Computed values

formula  symmetry  case  method  remark  result
trigonal TiSi2C3  P3m1  -  LDA  doubtful: it includes the strain energy of another functional's geometry  formation energy -0.1 eV per atom
LaCo2Sn2B  P4/mmm  -  HSE06  -  volume 18 Å³ per atom
trigonal TaWSe2Te2  P3m1  +0.5% biaxial strain in the (0001) plane  LDA  -  density of states within about 0.2 eV of the Fermi level 0.511 states/eV per atom
monoclinic Ti4CoNi7  P2/m  -  EAM (force field)  -  elastic Debye temperature 436.9 K
Y2RhSi2  P4/mbm  -  r2SCAN+rVV10  -  density of states within about 0.2 eV of the Fermi level 0.472 states/eV per atom
tetragonal MnAl  P4/mmm  -  BEEF-vdW  -  net magnetic moment 0.9 μB per atom
cubic ordered Mg0.5Cd0.5Sc  Fm-3m  -  HSE06  -  calculated band gap 0.0 eV
monoclinic Zn4S2SeTe  Pm  -1.6% uniaxial strain along [100]  PBEsol  doubtful  static dielectric constant 10